Calculations on a Ga atom (bonded to 4 O; 3.88 Å from the defect) at an O vacancy holding two H (charge +2; as one H on metal and a hydroxyl; the missing O was bonded to 3 In and 1 Zn; nearest metals In at 2.0 Å, In at 2.3 Å, In at 2.4 Å, Zn at 2.4 Å and Zn at 3.0 Å) in InGaZnO$_{4}$ with an amorphous structure with HSE06 on r²SCAN geometries (remark: such values missed their lab check; a learned potential made the glass) yield a quadrupole coupling C_Q of ⁷¹Ga of -9.9 MHz.